Simulation summary

Q: What does SevenNet-0 (machine-learned potential) give for Hf3Ta2Co2 (C2/m)?
A: The heat of formation is -0.19 eV per atom.

Task: estimate the PET-OMat-S (machine-learned potential) result for Cu3Ag4Co (#156).
Answer: volume per atom 14.9 Å³ per atom

Task: estimate the PET-OMAD-S (machine-learned potential) result for Zn3Ir2Y (#191).
Answer: lowest zone-center optical phonon frequency (negative if imaginary) 75.03 cm-1

Task: estimate the r²SCAN result for In4AgNi2 (#166).
Answer: density of electronic states g(E) within roughly 0.2 eV on either side of the Fermi level 0.450 states/eV per atom, Hill shear modulus 27.54 GPa, VRH-averaged elastic modulus E 74.21 GPa, elastic stiffness c11 110.3 GPa, elastic stiffness c12 64.89 GPa and elastic stiffness c13 64.54 GPa

Task: estimate the r²SCAN result for V2SnO6 (#15).
Answer: strong-absorption edge at α = 10 × 10⁴ cm⁻¹ 1.000 eV, reflectivity R(λ = 589 nm) 27.29 %, refractive index at a wavelength of 589 nm 2.836, Im(ñ) at 589 nm 0.942, refractive index at a wavelength of 193 nm 2.113 and Im(ñ) at 193 nm 1.458

Q: What does MACE-MPA-0 (machine-learned potential) give for BiCuO2 (R-3m)?
A: The elastic stiffness c44 is 12.56 GPa, the ν (Hill average) is 0.389, the longitudinal acoustic velocity (polycrystalline average) is 3.901 km s⁻¹, the isotropic aggregate V_S is 1.662 km s⁻¹ and the elastic-constant Debye temperature T_D is 215.9 K.

In the lab, MoSe2 (P63/mmc) shows a refractive index of 4.22.
Q: What does PBEsol give for MoSe2 (#187)?
A: The strong-absorption edge at α = 10 × 10⁴ cm⁻¹ is 1.933 eV, the reflectivity R(λ = 589 nm) is 42.22 %, the refractive index at a wavelength of 589 nm is 4.573, the Im(ñ) at 589 nm is 0.773, the refractive index at a wavelength of 193 nm is 1.117 and the Im(ñ) at 193 nm is 2.071.

Q: What does AM05 give for Pt4Ti2HfSb4 (#39) (remark: doubtful: it includes the strain energy of another functional's geometry)?
A: The heat of formation is -0.69 eV per atom.